Calculated properties

r2SCAN predicts that K3PdRh3O8 (space group R-3m, No. 166) has an O 2p orbital occupancy per atom of 4.9 and a VBM-referenced center of mass of the occupied O 2p partial DOS of -4.25 eV. r2SCAN predicts that titanium trialuminide (TiAl3) (space group P6_3/mmc, No. 194) has an average Bader charge of Ti of 0.85 e and an average Bader charge of Al of -0.28 e. r2SCAN gives diopside (CaMgSi2O6) (space group C2/c) a closest Si–O contact distance of 1.59 Å, a closest Mg–O contact distance of 2.05 Å and a closest Ca–O contact distance of 2.34 Å. r2SCAN+U gives CrRuO4 (space group I4_1md, No. 109) a volume-normalized absorption cross section of a small nanosphere in water (400–700 nm) of 13 μm²/μm³ and a volume-normalized absorption cross section of a small nanosphere in water (700–1350 nm) of 6.8 μm²/μm³.